Simulation summary

HfZr2Pd4As4 (Pm) by r2SCAN + SOC (remark: The undoped crystal's own electrons and holes change the coefficient by 10 μV/K or more up to 10²⁰ per cm³ at 300 K, up to 10²¹ at 600 K and up to 10²¹ at 900 K, and the second set's often at heavier doping and lower temperature too. Those values, of which some even have their sign reversed, hang on the overlap, and on giving electrons and holes the same relaxation time. r2SCAN can close a real gap. HSE06 gives these bands no gap) → intrinsic S at T = 300 K along the principal axis with the smallest σ -4 μV K⁻¹, intrinsic S at T = 600 K along the principal axis with the smallest σ 4 μV K⁻¹, intrinsic S at T = 900 K along the principal axis with the smallest σ 1 μV K⁻¹
La1 O1 P1 Zn1 (P4/nmm, No. 129), T = 600 K by DFT-r2SCAN → lattice component of thermal conductivity (κl) 3.8 W m⁻¹ K⁻¹, κL (isotopically pure) 3.8 W m⁻¹ K⁻¹, polycrystalline lattice thermal conductivity (100 nm grain size) 3.1 W m⁻¹ K⁻¹, lattice component of thermal diffusivity 1.7 mm²/s, isochoric volumetric heat capacity 2.22 MJ/(m³ K), heat-capacity-weighted mean anharmonic linewidth relative to frequency (%) 4.5
Br6 Mg1 Rb1 Sc1 (P3̄1c, No. 163) by r2SCAN+rVV10 → high-frequency edge of the phonon DOS 321 1/cm, highest zone-centre LO frequency 321 1/cm, DOS-weighted average phonon frequency ωav 122 1/cm, TD derived from the average phonon frequency 233 K, largest phonon DOS gap 22 1/cm, vibrational energy at 0 K 22.6 meV per atom
F2 Fe2 H1 O3 P1 (Pnma, No. 62) by r2SCAN+U and HSE06 → highest polar longitudinal optical phonon frequency 2567 1/cm
double perovskite Ba₂MgUO₆ by DFT-r2SCAN → band center of the strongest IR absorption 568 1/cm, maximum IR mode intensity 3197 km/mol, summed IR intensity ΣI_IR 7659 km/mol, highest polar longitudinal optical phonon frequency 676 1/cm
ZnO (zinc oxide) (P3m1, No. 156) by DFT-r2SCAN → total (electronic + ionic) dielectric constant 9.2; vs experiment: ZnO (P63mc): static permittivity 8.5 (300 K)
LaCuGe2 (Cmcm) by DFT-r2SCAN → electron-phonon coupling parameter λep 0.40, percentage of the electron-phonon coupling constant λ from the three lowest branches 26 %, superconducting critical temperature Tc 0.21 K, superconducting critical temperature Tc (anisotropic calculation) 0.26 K, critical temperature Tc estimated with McMillan's equation 0.25 K, Tc (Allen-Dynes) 0.25 K
Bi2 I1 O4 Sm1 (P4/mmm, No. 123), electrons by DFT-HSE06 → absolute Seebeck coefficient S(T = 900 K) at doping level N = 1e+18 cm⁻³ -464 μV K⁻¹, absolute Seebeck coefficient S(T = 900 K) at doping level N = 1e+19 cm⁻³ -270 μV K⁻¹, absolute Seebeck coefficient S(T = 900 K) at doping level N = 1e+20 cm⁻³ -107 μV K⁻¹
Cu2 Ge2 Y1 (I4/mmm, No. 139) by DFT-r2SCAN → αV/3 at 300 K 14.3 ×10⁻⁶ K⁻¹, fully quasi-harmonic thermal expansion coefficient at 300 K 15.5 ×10⁻⁶ K⁻¹, electronic thermal expansion coefficient αel 0.1 ×10⁻⁶ K⁻¹, Grüneisen parameter γ at 300 K 1.97, thermal pressure coefficient γV at 300 K 4.6 MPa/K, ZPE-induced relative change in equilibrium volume 0.49 % of volume
C14 CaMg₂ by DFT-r2SCAN → highest phonon energy ħω_max 35 meV
As1 Ge1 P1 (C2, No. 5) by r2SCAN+rVV10 and r2SCAN → maximum TSM electromechanical coupling k² 0.1 %, maximum e31,f 0.07 C/m2, highest figure of merit for piezoelectric energy harvesting 0.06 GPa
Nb1 O8 Sc1 Si2 (I4̄m2, No. 119), holes by r2SCAN + SOC → absolute Seebeck coefficient S(T = 300 K) at doping level N = 1e+18 cm⁻³ 639 μV K⁻¹, absolute Seebeck coefficient S(T = 300 K) at doping level N = 1e+19 cm⁻³ 441 μV K⁻¹, absolute Seebeck coefficient S(T = 300 K) at doping level N = 1e+20 cm⁻³ 246 μV K⁻¹, absolute Seebeck coefficient S(T = 300 K) at doping level N = 1e+21 cm⁻³ 87 μV K⁻¹